Relaxed structures from a DFT study of Si on Al's site at the perfect basal screw dislocation in AlN (P63mc)

They can include metastable forms and reference structures, such as a clean host or a free molecule. Learned potentials proposed many of the starting structures, and made any amorphous part.

The defect in the dipole's cell (Al287N288Si, charge -1), relaxed in r2SCAN:
576
Lattice="16.2484 -14.9327 1.5532 16.1962 14.9327 -1.5536 0 0 12.4276" pbc="T T T"
N 22.728 7.151 -0.675
Al 10.136 7.74 -0.579
Al 20.938 7.759 -0.491
N 20.939 9.662 -0.463
N 20.919 4.719 -0.394
Al 11.942 5.271 -0.386
N 11.934 7.162 -0.432
N 17.321 7.184 -0.375
Al 15.527 7.769 -0.361
N 15.531 9.663 -0.356
Al 11.937 10.233 -0.434
Al 17.323 10.257 -0.356
N 15.533 4.688 -0.288
Al 17.324 5.288 -0.306
N 17.324 12.153 -0.284
Al 15.53 12.742 -0.253
N 11.926 2.183 -0.169
Al 20.912 2.822 -0.246
N 17.322 2.203 -0.147
Al 15.532 2.79 -0.146
N 15.574 -0.293 0.102
N 20.969 -0.298 0.132
Al 17.367 0.305 0.067
Al 22.736 0.348 0.148
Al 11.961 0.282 0.151
N 3.774 2.198 0.188
Al 29.056 2.795 0.186
Al 15.57 -2.192 0.255
N 10.202 -0.315 0.345
N 11.965 -2.803 0.35
Al 20.992 -2.196 0.382
N 25.429 2.179 0.368
Al 10.178 -2.202 0.496
Al 7.44 2.783 0.524
N 10.163 -5.28 0.614
N 7.438 4.676 0.589
Al 25.45 5.266 0.596
Al 22.766 -4.697 0.662
N 22.748 -2.826 0.677
Al 6.535 -4.68 0.922
Al 23.643 7.75 0.853
N 26.399 -5.31 0.967
N 6.522 -2.779 0.955
Al 23.677 2.791 1.042
N 23.669 4.697 0.958
Al 9.224 5.259 0.96
N 9.216 7.151 0.956
Al 26.413 -2.216 1.098
N 20.017 7.193 1.079
Al 12.834 7.76 1.13
N 12.841 9.649 1.128
Al 20.024 10.25 1.107
N 28.206 -2.813 1.223
Al 4.731 -2.204 1.17
N 9.177 2.178 1.233
N 12.844 4.679 1.194
Al 20.018 5.298 1.16
N 14.629 7.174 1.193
Al 18.223 7.774 1.17
N 18.227 9.669 1.187
Al 14.629 10.251 1.2
N 26.491 -0.335 1.32
Al 6.481 0.319 1.306
N 19.99 2.206 1.34
N 18.224 4.702 1.254
Al 14.634 5.279 1.25
N 14.637 12.145 1.286
Al 18.225 12.74 1.277
N 4.72 -0.306 1.375
Al 28.215 0.292 1.445
N 14.625 2.193 1.423
Al 12.837 2.786 1.369
Al 18.216 2.801 1.389
N 31.785 -0.292 1.452
Al 1.123 0.303 1.468
Al 14.66 0.293 1.638
Al 20.058 0.315 1.646
N 14.655 -12.731 1.677
Al 18.242 -12.134 1.702
N 12.879 -0.306 1.718
N 18.265 -0.288 1.65
N 28.172 2.197 1.738
N 18.258 -10.236 1.843
N 14.666 -2.788 1.825
Al 18.268 -2.186 1.825
Al 4.682 2.805 1.784
N 12.872 -10.24 1.912
Al 14.662 -9.65 1.851
Al 20.049 -9.641 1.934
N 14.661 -7.753 1.913
Al 18.259 -7.157 1.933
N 18.263 -5.263 1.919
Al 14.664 -4.684 1.91
N 20.053 -2.776 1.934
Al 12.872 -2.203 1.873
Al 9.223 0.265 1.891
N 6.436 2.17 1.944
Al 26.387 2.793 1.902
N 20.051 -7.75 2.025
Al 12.862 -7.171 1.98
N 12.87 -5.277 1.991
Al 20.062 -4.671 1.997
N 9.239 -2.785 2.093
N 23.776 -0.302 2.104
N 26.386 4.69 2.107
Al 6.505 5.267 2.134
N 9.245 -7.761 2.162
N 23.685 -5.292 2.236
Al 9.249 -4.688 2.183
Al 23.695 -2.168 2.216
Al 23.673 -7.182 2.255
N 7.455 -5.273 2.448
N 22.723 7.182 2.435
Al 25.476 -4.694 2.493
Al 7.456 -2.196 2.497
Al 22.727 5.279 2.507
Al 10.13 7.756 2.524
N 25.475 -2.806 2.603
N 10.153 4.672 2.559
Al 20.93 7.771 2.614
N 20.936 9.67 2.644
N 3.82 -2.785 2.724
N 7.504 -0.301 2.709
N 22.66 2.199 2.695
N 20.925 4.718 2.711
Al 11.939 5.276 2.721
N 11.927 7.169 2.675
N 17.32 7.185 2.731
Al 15.525 7.77 2.745
Al 11.93 10.242 2.671
Al 17.323 10.257 2.75
Al 29.091 -2.197 2.804
Al 25.45 0.265 2.833
Al 10.15 2.788 2.776
Al 20.908 2.816 2.847
N 15.529 4.69 2.819
Al 17.321 5.29 2.798
N 15.53 9.664 2.753
N 17.322 12.153 2.824
N 11.925 2.183 2.936
Al 15.528 12.743 2.856
N 2.026 -0.294 2.996
N 29.118 -0.302 2.98
Al 3.807 0.308 2.979
Al 30.885 0.301 3.03
N 17.307 2.203 2.962
Al 15.522 2.792 2.96
N 17.346 -12.732 3.233
Al 15.556 -12.137 3.246
N 15.561 -0.295 3.21
Al 17.348 0.305 3.174
N 20.946 -0.291 3.268
Al 11.96 0.282 3.256
N 3.775 2.199 3.295
Al 29.07 2.798 3.3
N 15.566 -10.239 3.39
Al 17.357 -9.644 3.404
N 17.357 -2.778 3.386
Al 15.565 -2.193 3.362
Al 22.709 0.354 3.393
N 25.413 2.202 3.443
N 20.956 -10.232 3.487
Al 11.971 -9.65 3.495
N 11.959 -7.751 3.544
N 17.357 -7.749 3.478
Al 15.562 -7.163 3.467
N 15.566 -5.268 3.465
Al 17.361 -4.674 3.462
N 11.967 -2.801 3.456
Al 20.971 -2.19 3.492
N 10.202 -0.315 3.451
Al 20.963 -7.162 3.595
N 20.968 -5.266 3.572
Al 11.964 -4.693 3.552
Al 10.179 -2.201 3.601
Al 7.441 2.784 3.632
Al 10.16 -7.17 3.697
N 10.167 -5.27 3.722
N 7.438 4.678 3.697
Al 25.452 5.281 3.697
N 22.752 -7.77 3.781
Al 22.766 -4.67 3.755
N 22.75 -2.78 3.752
Al 6.535 -4.678 4.027
N 23.663 4.712 4.049
Al 23.644 7.77 3.961
N 26.387 -5.285 4.066
N 6.523 -2.776 4.061
Al 23.667 2.814 4.094
Al 9.224 5.267 4.065
N 9.213 7.164 4.06
Al 26.397 -2.191 4.196
N 20.014 7.196 4.183
Al 12.829 7.766 4.236
N 12.834 9.658 4.233
Al 20.023 10.256 4.214
N 28.187 -2.8 4.327
Al 4.732 -2.202 4.276
N 9.177 2.177 4.341
N 12.839 4.683 4.3
Al 20.012 5.301 4.26
N 14.624 7.178 4.298
Al 18.22 7.777 4.275
N 18.226 9.672 4.293
Al 14.624 10.255 4.307
N 26.43 -0.306 4.38
Al 6.482 0.32 4.412
N 19.979 2.217 4.437
N 18.218 4.707 4.358
Al 14.628 5.283 4.355
N 14.626 12.15 4.392
Al 18.225 12.742 4.384
N 4.721 -0.304 4.482
Al 28.181 0.296 4.538
N 14.615 2.194 4.528
Al 12.831 2.789 4.476
Al 18.203 2.807 4.49
N 31.782 -0.292 4.566
Al 1.12 0.303 4.578
Al 14.65 0.294 4.745
N 14.663 -12.731 4.788
Al 18.242 -12.133 4.811
N 12.873 -0.307 4.825
N 18.24 -0.288 4.759
Al 20.019 0.327 4.753
N 28.155 2.2 4.837
N 14.664 -2.788 4.933
Al 18.259 -2.187 4.933
Al 4.682 2.806 4.891
N 12.881 -10.238 5.023
N 18.258 -10.234 4.951
Al 14.669 -9.649 4.961
Al 20.05 -9.638 5.04
N 14.663 -7.752 5.021
Al 18.258 -7.157 5.04
N 18.262 -5.263 5.027
Al 14.664 -4.683 5.018
N 20.046 -2.776 5.046
Al 12.87 -2.202 4.981
Al 9.224 0.264 4.999
Al 26.373 2.804 4.994
N 20.051 -7.746 5.131
Al 12.867 -7.168 5.09
N 12.871 -5.274 5.1
Al 20.059 -4.671 5.106
N 23.736 -0.297 5.122
N 6.436 2.171 5.051
N 9.24 -2.78 5.2
N 26.381 4.696 5.206
Al 6.505 5.271 5.239
N 9.243 -7.749 5.266
N 23.677 -5.269 5.337
Al 9.251 -4.681 5.291
Al 23.681 -2.18 5.315
Al 23.669 -7.168 5.359
N 22.719 7.196 5.536
N 7.456 -5.259 5.556
Al 25.471 -4.677 5.6
Al 7.456 -2.195 5.604
Al 22.72 5.302 5.602
Al 10.127 7.764 5.63
N 25.462 -2.783 5.705
N 22.649 2.196 5.708
N 10.152 4.673 5.664
Al 20.926 7.779 5.718
N 20.934 9.675 5.749
N 3.82 -2.781 5.83
N 7.504 -0.3 5.816
N 20.921 4.728 5.813
Al 11.937 5.279 5.828
N 11.924 7.174 5.782
N 17.316 7.19 5.836
Al 11.924 10.25 5.779
Al 29.077 -2.191 5.91
Al 25.431 0.285 5.923
Al 10.149 2.789 5.883
Al 20.897 2.829 5.94
N 15.523 4.693 5.923
Al 17.312 5.296 5.901
Al 15.523 7.774 5.851
N 15.529 9.667 5.856
Al 17.322 10.259 5.856
N 17.322 12.155 5.928
N 11.924 2.184 6.046
Al 15.527 12.744 5.96
N 2.028 -0.293 6.102
N 29.081 -0.296 6.082
Al 3.808 0.308 6.086
Al 30.863 0.299 6.136
N 17.289 2.205 6.06
Al 15.51 2.796 6.064
N 17.346 -12.731 6.342
N 15.548 -0.297 6.318
Al 17.327 0.308 6.28
Al 15.557 -12.138 6.358
N 20.926 -0.28 6.352
Al 11.96 0.283 6.365
Al 22.677 0.368 6.442
N 3.775 2.199 6.402
Al 29.054 2.792 6.407
N 15.568 -10.239 6.501
Al 17.358 -9.643 6.513
N 17.354 -2.78 6.496
Al 15.561 -2.194 6.471
N 25.386 2.208 6.522
N 20.957 -10.23 6.594
Al 11.971 -9.649 6.601
N 11.959 -7.75 6.65
N 17.357 -7.748 6.586
Al 15.562 -7.163 6.576
N 15.565 -5.268 6.574
Al 17.36 -4.674 6.571
N 11.967 -2.8 6.565
Al 20.96 -2.181 6.599
N 10.201 -0.315 6.56
Al 20.962 -7.159 6.703
N 20.966 -5.262 6.681
Al 11.964 -4.693 6.661
Al 10.179 -2.201 6.711
Al 7.44 2.784 6.737
Al 10.161 -7.166 6.805
N 10.166 -5.267 6.83
N 7.437 4.677 6.802
Al 25.451 5.285 6.8
N 22.753 -7.764 6.885
Al 22.761 -4.662 6.865
N 22.743 -2.765 6.858
Al 6.535 -4.676 7.137
Al 23.64 2.858 7.113
N 23.661 4.735 7.126
Al 23.639 7.757 7.075
N 26.38 -5.273 7.17
N 6.523 -2.775 7.17
Al 9.222 5.265 7.17
N 9.211 7.16 7.162
Al 26.379 -2.175 7.311
N 20.01 7.206 7.285
Al 12.831 7.767 7.341
N 12.838 9.657 7.333
Al 20.022 10.252 7.323
N 28.172 -2.789 7.435
Al 4.731 -2.203 7.384
N 9.176 2.178 7.448
N 12.841 4.682 7.406
Al 20.001 5.317 7.359
N 14.626 7.178 7.406
Al 18.217 7.781 7.382
N 18.224 9.674 7.4
Al 14.627 10.256 7.412
N 26.364 -0.29 7.5
Al 6.482 0.319 7.519
N 19.936 2.224 7.512
N 18.208 4.714 7.459
Al 14.63 5.283 7.464
N 14.632 12.149 7.495
Al 18.224 12.74 7.49
N 4.721 -0.305 7.589
N 14.62 2.195 7.641
Al 12.833 2.788 7.585
Al 18.175 2.817 7.584
N 31.781 -0.291 7.663
Al 1.119 0.303 7.681
Al 28.142 0.293 7.653
Al 19.988 0.343 7.824
N 14.652 -12.732 7.893
Al 18.243 -12.133 7.918
N 12.874 -0.306 7.935
N 18.227 -0.29 7.857
Al 14.652 0.294 7.857
N 28.136 2.197 7.941
N 14.663 -2.788 8.043
Al 18.258 -2.186 8.041
Al 4.682 2.805 7.997
N 12.873 -10.242 8.13
N 18.259 -10.234 8.059
Al 14.663 -9.651 8.069
Al 20.05 -9.638 8.147
N 14.66 -7.753 8.129
Al 18.259 -7.156 8.148
N 18.263 -5.26 8.135
Al 14.663 -4.684 8.127
Al 12.87 -2.202 8.091
Al 9.223 0.265 8.107
Al 26.344 2.782 8.103
N 20.051 -7.746 8.238
Al 12.863 -7.171 8.199
N 12.87 -5.276 8.209
Al 20.061 -4.667 8.217
N 20.05 -2.768 8.157
N 23.622 -0.249 8.189
N 6.436 2.17 8.158
N 9.239 -2.784 8.309
N 26.364 4.679 8.311
Al 6.505 5.268 8.345
N 9.243 -7.748 8.371
N 23.676 -5.266 8.443
Al 9.249 -4.688 8.401
Al 23.654 -2.159 8.444
Al 23.669 -7.166 8.465
N 22.566 2.307 8.619
N 22.72 7.162 8.649
N 7.453 -5.268 8.666
Al 25.466 -4.668 8.709
Al 7.456 -2.196 8.712
Al 22.719 5.243 8.724
Al 10.133 7.75 8.728
N 25.444 -2.765 8.817
N 10.153 4.674 8.77
Al 20.93 7.762 8.828
N 3.819 -2.783 8.938
N 7.504 -0.301 8.924
N 20.891 4.754 8.914
Al 11.94 5.275 8.935
N 11.93 7.167 8.887
N 17.32 7.19 8.946
N 20.935 9.664 8.856
Al 11.932 10.245 8.882
Al 29.084 -2.189 9.013
Al 10.15 2.789 8.99
Al 20.844 2.878 8.994
N 15.53 4.692 9.031
Al 17.32 5.295 9.014
Al 15.525 7.772 8.959
N 15.53 9.666 8.963
Al 17.322 10.259 8.964
N 17.323 12.154 9.035
Al 25.37 0.29 9.125
Al 15.528 12.743 9.066
N 2.026 -0.293 9.207
N 29.099 -0.295 9.169
Al 3.808 0.308 9.192
Al 30.871 0.301 9.233
N 11.925 2.184 9.153
N 17.311 2.208 9.179
Al 15.523 2.794 9.178
N 17.343 -12.731 9.447
N 15.562 -0.294 9.429
N 20.96 -0.243 9.378
Al 17.348 0.31 9.395
Si 22.613 0.57 9.387
Al 15.552 -12.138 9.462
Al 11.96 0.283 9.473
N 3.774 2.198 9.508
Al 29.045 2.793 9.509
N 15.565 -10.24 9.606
Al 17.356 -9.644 9.619
N 17.357 -2.775 9.606
Al 15.565 -2.192 9.579
N 25.389 2.185 9.64
N 20.957 -10.232 9.7
Al 11.955 -9.658 9.709
N 17.357 -7.748 9.692
Al 15.561 -7.163 9.683
N 15.567 -5.268 9.681
Al 17.361 -4.671 9.679
N 11.965 -2.803 9.673
Al 20.99 -2.17 9.701
N 10.202 -0.316 9.667
N 11.952 -7.758 9.758
Al 20.963 -7.161 9.809
N 20.97 -5.265 9.786
Al 11.96 -4.697 9.769
Al 10.178 -2.202 9.818
Al 7.441 2.783 9.844
Al 10.152 -7.182 9.92
N 10.163 -5.278 9.941
N 7.438 4.677 9.909
Al 25.408 5.224 9.914
N 22.753 -7.769 9.99
Al 22.765 -4.662 9.976
N 22.756 -2.765 9.985
Al 6.533 -4.68 10.244
Al 23.637 7.748 10.178
N 26.393 -5.295 10.258
N 6.522 -2.778 10.277
Al 23.561 2.581 10.289
N 23.626 4.6 10.252
Al 9.224 5.264 10.278
N 9.217 7.16 10.271
Al 26.399 -2.188 10.43
N 20.014 7.2 10.403
Al 12.833 7.76 10.448
N 12.839 9.65 10.441
Al 20.025 10.247 10.43
N 28.196 -2.8 10.535
Al 4.731 -2.204 10.492
N 12.845 4.679 10.513
Al 20.011 5.308 10.487
N 14.629 7.175 10.513
Al 18.222 7.778 10.492
N 18.225 9.672 10.508
Al 14.628 10.252 10.52
N 26.459 -0.306 10.589
Al 6.481 0.319 10.626
N 9.177 2.177 10.554
N 20.018 2.232 10.637
N 18.221 4.706 10.573
Al 14.634 5.28 10.572
N 14.637 12.146 10.604
Al 18.225 12.739 10.597
N 4.72 -0.305 10.696
Al 28.193 0.298 10.746
N 14.625 2.194 10.748
Al 12.837 2.786 10.691
Al 18.223 2.806 10.704
N 31.782 -0.291 10.767
Al 1.12 0.302 10.787
N 14.647 -12.731 10.997
Al 18.241 -12.134 11.024
N 12.878 -0.307 11.042
N 18.286 -0.277 10.961
Al 14.657 0.294 10.964
Al 20.084 0.343 10.952
N 14.664 -2.788 11.149
Al 18.275 -2.179 11.144
N 28.142 2.2 11.052
Al 4.682 2.804 11.104
N 12.868 -10.243 11.234
N 18.258 -10.236 11.164
Al 14.659 -9.652 11.173
N 14.659 -7.754 11.235
N 18.266 -5.261 11.24
Al 14.663 -4.684 11.233
N 20.061 -2.767 11.25
Al 12.871 -2.203 11.197
Al 9.223 0.265 11.213
Al 26.335 2.777 11.218
Al 20.049 -9.641 11.253
N 20.051 -7.75 11.343
Al 12.861 -7.174 11.304
Al 18.26 -7.157 11.254
N 12.87 -5.279 11.314
Al 20.064 -4.668 11.318
N 6.436 2.17 11.264
N 9.238 -2.785 11.416
N 26.363 4.675 11.423
N 9.229 -7.785 11.482
N 23.684 -5.282 11.549
Al 9.246 -4.688 11.507
Al 6.505 5.266 11.453
Al 23.67 -7.177 11.57
Al 23.75 -2.25 11.609
N 23.99 -0.496 11.673
N 7.453 -5.274 11.771
Al 25.498 -4.728 11.816
Al 7.455 -2.196 11.818
Al 22.737 5.227 11.819
N 25.536 -2.876 11.93
N 10.154 4.672 11.877
N 3.82 -2.787 12.045
N 7.504 -0.301 12.03
Al 29.089 -2.197 12.121
N 22.651 2.215 12.084
Al 10.15 2.787 12.096
Al 25.527 0.235 12.235
N 2.027 -0.295 12.314
N 29.11 -0.299 12.285
Al 3.808 0.308 12.299
Al 30.88 0.3 12.343
N 17.343 -12.732 12.553
Al 15.552 -12.138 12.566
N 15.565 -10.24 12.711
Al 17.356 -9.644 12.724
N 17.363 -2.775 12.705
N 20.956 -10.232 12.807
Al 11.952 -9.66 12.812
N 17.357 -7.749 12.798
Al 15.562 -7.163 12.788
N 15.568 -5.268 12.786
Al 17.364 -4.672 12.783
N 11.952 -7.759 12.863
Al 20.96 -7.167 12.915
N 20.964 -5.276 12.891
Al 11.96 -4.698 12.873
Al 10.151 -7.185 13.015
N 22.754 -7.771 13.098
